Computed values

- Ga7Cr2La3 (Cmmm, #65): DFT-PBE lattice constant a 4.352 Å, lattice constant b 27.77 Å, lattice constant c 4.388 Å